Simulation summary

| crystal | case | functional | remark | mean H-N ICOHP (added H bonded to 1 N) [eV] | mean H-N bond order ICOBI (added H bonded to 1 N) |
|---|---|---|---|---|---|
| initially bare AlN(10-10), after adsorbing 6.5 HF per nm² | 0.93 nm² cell | r2SCAN+rVV10 | from a provisional projection | -8.63 | 0.83 |